| crystal | space group | case | theory | remark | result |
|---|---|---|---|---|---|
| Sn₂BiSbSe₅ | #160 | - | rVV10 | - | lowest optical phonon at the zone centre (negative if imaginary) 22.90 cm⁻¹ |
| InGa₆P₇ | #160 | - | r2SCAN | - | lowest optical phonon at the zone centre (negative if imaginary) 42.02 cm⁻¹; mean electronic relative permittivity 9.475; long-wavelength refractive index (mean over directions) 3.078 |
| SrNiSi2 | R-3m | - | PBEsol | - | lowest optical phonon at the zone centre (negative if imaginary) 127.6 cm⁻¹; resistivity from phonons at 300 K (in the basal plane) 12.25 μΩ cm; resistivity from phonons at 300 K (along c) 26.52 μΩ cm; electron-phonon coupling constant λ 0.270; electrons' mean free path at 300 K 11.46 nm |
| PbBi₂HfO₆ | #146 | - | MACE-MPA-0 (machine-learned potential) | - | lowest optical phonon at the zone centre (negative if imaginary) 59.41 cm⁻¹ |
| MgCdO2 | Pmmn | - | MACE-MPA-0 (machine-learned potential) | - | lowest optical phonon at the zone centre (negative if imaginary) 88.38 cm⁻¹ |
| B19 MoIr | #51 | biaxially strained by +2% in the (001) plane, cell otherwise fixed | r2SCAN | doubtful: differences from other cells or methods may come from unequal k-meshes, smearings or other settings | lowest optical phonon at the zone centre (negative if imaginary) 29.09 cm⁻¹ |
| Hf2InC | R3m | - | PBEsol | - | lowest optical phonon at the zone centre (negative if imaginary) 76.52 cm⁻¹ |
| Sr2SSe | R3m | - | r2SCAN | - | lowest optical phonon at the zone centre (negative if imaginary) 93.54 cm⁻¹; mean lattice thermal conductivity at 300 K 4.731 W/(m K); lattice thermal conductivity across the c axis at 300 K 5.020 W/(m K); lattice thermal conductivity along the c axis at 300 K 4.155 W/(m K); mean lattice thermal conductivity at 300 K with a single isotope of each element 4.814 W/(m K) |